Simulation summary

Within PBEsol+DMFT, MoPt3Zn2 in P4/mmm is found to have a largest screened d-shell local moment in the paramagnetic phase of 0.136 Bohr magnetons, a maximum instantaneous local moment of a d shell of 1.788 Bohr magnetons and a quasiparticle mass enhancement of 1.069.
NaLiCdTiO4 in I-4 (+1.5% biaxial strain in the (001) plane) was studied in DFT-r2SCAN, where its ΔE vs. the undeformed cell equals 0.770 meV atom⁻¹ and its mean in-plane stress (negative in compression) equals 0.606 GPa.
Cu in Im-3m was studied in DFT (LDA), where its DOS near E_F (about ±0.2 eV) equals 0.299 states/eV per atom and its avg. Fermi velocity v_F equals 11.01 10⁵ m/s.
Within DFT-r2SCAN, V4Rh in C2/m is found to have an average volume per atom of 13.2 Å3/atom.